Within r²SCAN+rVV10 shifted to the HSE06 gap, Pb2IBrF2 in P4mm is found to have a direct optical absorption onset E_onset at 1 μm⁻¹ of 3.64 eV, a computed absorption threshold measured from the band-gap energy of 0.65 eV, a direct optical absorption onset E_onset at 10 μm⁻¹ of 4.18 eV, a coefficient of direct absorption for 589 nm light of 0.00 per μm and an ideal solar cell efficiency for a 0.5 μm thick absorber with direct absorption only of 0.8 %.